Calculated properties

Sc2Be17 (R-3m)
functional: DFT-PBE
shear modulus μ: 128 GPa
Young modulus: 279 GPa

VCoSi (Pnma)
functional: DFT-PBE
shear modulus μ: 113.8 GPa
Young modulus: 290 GPa

Zr3Ti3B2S4 (P-6m2)
functional: DFT-r2SCAN
shear modulus μ: 111 GPa
Young modulus: 267 GPa

hexagonal Au2Th (No. 191)
functional: r2SCAN+rVV10
shear modulus μ: 39 GPa
Young modulus: 105 GPa